We ran HSE06 on a neutral missing S atom (site 4 of 4) in ordered Cd0.125Zn0.875S0.75Te0.25 (Cm) (32-atom host supercell, chemical potentials taken from the elemental phases) (remark: doubtful: it includes the strain energy of another functional's geometry) and found that its E_f is 3.94 eV.